Computed values

According to scalar-relativistic r2SCAN, the isolated neutral O–Ne diatomic system (energetically lowest electronic state obtained) has a highest occupied orbital energy (2.2 Å apart) of -7.78 eV, a highest occupied orbital energy (2.4 Å apart) of -7.84 eV and a highest occupied orbital energy (2.6 Å apart) of -7.88 eV.
According to GGA-PBEsol, the Σ41 (338)[1-10] symmetric tilt grain boundary in bcc Mo (remark: not checked against measurements) has a work of separation of 4.98 J/m².
At the GGA-PBEsol level, sphalerite-type AlN with La occupying 4.17% of the cation sublattice (stress-free, Al46La2N48 SQS supercell, one configuration) (remark: not checked against measurements) shows a lattice constant a of 4.424 Å.
According to r²SCAN, the recoil ejection of SiH2 from the surface of (100) face of Si0.5Ge0.5, 2×1 reconstructed and covered with one hydrogen per dimer atom, after gaining 0.8 HCl units per square nanometer (T = 0 K, supercell area 1.22 nm², outward normal recoil of the whole SiH2 species, with its Si atom 1.84 Å deeper than the topmost atom and 2 Si–Si bonds to the surface) has a mean length of its Si-Si bonds to the surface (before the kick) of 2.35 Å, a mean Si-H bond length within the group (before the kick) of 1.49 Å and a total Bader charge of the group (before the kick) of 0.08 e.
According to RPBE ΔSCF on r2SCAN+rVV10 geometries, an O atom (in C4O4W; bonded to C; one of 2 alike) of reacted W(CO)6 (split into C4O4W (on Al and Ru) and 2 × CO (on Ru)) on clean RuAl(110) (adsorbed at a surface density of 1.00 × 10¹⁴ per cm²) (remark: its lab check passed, but had no case like this; other products may be lower; a charge-transfer final state, so the main line may lie higher) has a core-level O 1s binding energy (from the Fermi level, calibrated to one measured line) of 531.98 eV.
According to optB88-vdW on rev-vdW-DF2 geometries, an ordered monolayer of the thiol C8H18S (R-SH → RS* + ½ H2, R = octyl) on clean platinum (111) surface (Γ = 3.75 molecules nm⁻², 1/cell) (remark: not checked against measurements) has a reaction energy per molecule (from the uncoated surface and the gas, negative if favourable) of -2.38 eV.
According to r2SCAN+rVV10, trisilylamine adsorbed on amorphous Al2O3 with 7.2 F per nm² (adsorbed without dissociation, 0.90/nm²) (remark: one small patch, and a learned potential made the glass; the surface is metastable, as it has a lower form) has a deformation energy of the surface of 0.67 eV, a deformation energy of the adsorbate of 0.55 eV, an interaction energy of the deformed adsorbate and surface of -2.45 eV and a nonlocal dispersion term of the adsorption energy of -0.43 eV.
At the HSE06 ΔSCF on r2SCAN+rVV10 geometries level, a C atom (in C4H11NSi; bonded to 2 H and Si, and to Si of the surface) of reacted SiMe3(NMe2) (split into C4H11NSi (on N and Si), H (on N) and CH3 (on Si)) on bare β-Si3N4 (0001) surface (adsorbed at a surface density of 0.67 × 10¹⁴ per cm²) (remark: its lab check passed, but had no case like this; the surface is metastable, as it has a lower form; other products may be lower) shows a core-level C 1s binding energy (from the vacuum level of the adsorbate-free surface, calibrated to one measured line) of 289.62 eV.
At the r2SCAN+rVV10 level, wurtzite-type AlN with lutetium substituted on 50% of the cation sites (stress-free, Al24Lu24N48 SQS supercell, one configuration) (remark: this method missed its lab check) shows an optical permittivity perpendicular to c of 5.31 and an optical permittivity along c of 5.57.
According to HSE06 (relaxed in HSE06), a substitutional fluorine impurity (F_O) in an amorphous oxide of In and Ga in the atomic ratio 3:1 (in place of an O atom that had two Ga neighbors at 1.84 and 1.88 Å and one In neighbor at 2.18 Å) (remark: a learned potential made the glass; not checked against measurements; one site in one model) has a transition level below conduction band (+1/-1) of -0.80 eV.
At the r2SCAN+rVV10 level, a single HCl molecule on freestanding graphene with a pore formed by removing one six-carbon ring and substituting N for the 6 edge atoms (at the top of the permeation barrier) shows a harmonic wavenumber of the guest with the sheet held still (highest mode) of 2323 cm-1, a harmonic wavenumber of the guest with the sheet held still (2nd highest mode) of 724 cm-1, a harmonic wavenumber of the guest with the sheet held still (3rd highest mode) of 716 cm-1, a harmonic wavenumber of the guest with the sheet held still (4th highest mode) of 206 cm-1, a harmonic wavenumber of the guest with the sheet held still (5th highest mode) of 195 cm-1 and an imaginary wavenumber along the path with the sheet held still of 126 cm-1.
At the one-shot HSE06 on r2SCAN+rVV10 orbitals and geometries level, a Pca2_1 ZrO2 (100) slab in vacuum (4 cation layers) (c-axis polarization, substitution of 2 F for one O on both sides of the slab (2 per side, cell area 26 Å²)) (remark: not checked against measurements; the k-mesh can miss a band edge) shows an electron affinity (from the bulk band edge, mean of both faces) of 4.53 eV.
At the r2SCAN+rVV10 level, the reaction Si-O + H2O → Si-OH + H-O of one molecule with one Si-O bond in densified a-SiO2 (mean value for 3 representative bonds) (remark: barely checked against measurements; the glass is a bond-switching model; probably about 0.2 eV too low, to judge by coupled cluster on molecules; at some sites the attacked bond doesn't fully break) shows a transition-state energy (relative to the free gas and the empty glass) of 1.57 eV.
According to r2SCAN with a full core hole, an O atom (neighbours Ga at 1.93 Å (which has 4 O), In at 2.16 Å (5 O), In at 2.17 Å (6 O), In at 2.34 Å (6 O); 2.5 Å from the defect) at an O vacancy (charge 0; the missing O was bonded to 3 In and 1 Ga; nearest metals In at 1.8 Å, In at 2.0 Å, In at 2.2 Å, Ga at 2.4 Å and Ga at 3.3 Å) in amorphous InGaZnO4 (1 eV broadening, energy scale calibrated to ZnO's measured peak) (remark: not checked against measurements; a learned potential made the glass) has a peak cross-section of the O K-edge absorption (1st of 3 peaks) of 1.10 Mb, a peak cross-section of the O K-edge absorption (2nd of 3 peaks) of 0.74 Mb and a peak cross-section of the O K-edge absorption (3rd of 3 peaks) of 0.70 Mb.
According to PBEsol (partly with r2SCAN force constants) + T-matrix and Boltzmann transport, a P-for-Ga substitution in GaAs (q = +1, 1 unpaired spin, defect density 1e20 cm⁻³, without phonon-carrier scattering) (remark: the same calculation in r2SCAN missed its lab check on dopants that give free carriers; the defect's scattering is probably a little low; leaves out scattering by the defect's spin or reorientation; from a small supercell, whose images affect the defect strongly) has a mean phonon-defect scattering rate (0.5 THz) of 0.20 ns⁻¹, a mean phonon-defect scattering rate (1 THz) of 5.2 ns⁻¹, a mean phonon-defect scattering rate (1.5 THz) of 69 ns⁻¹, a mean phonon-defect scattering rate (2 THz) of 57 ns⁻¹, a mean phonon-defect scattering rate (3 THz) of 36 ns⁻¹ and a mean phonon-defect scattering rate (4 THz) of 26 ns⁻¹.
According to ωB97X-D3(BJ), gaseous Ag(CO)⁻ (singlet, in loosely held pieces, anion of: carbonylsilver) has a harmonic wavenumber (mode 1 of 3 in ascending order) of 26 cm-1, a harmonic wavenumber (mode 2 of 3 in ascending order) of 120 cm-1 and a harmonic wavenumber (mode 3 of 3 in ascending order) of 2192 cm-1.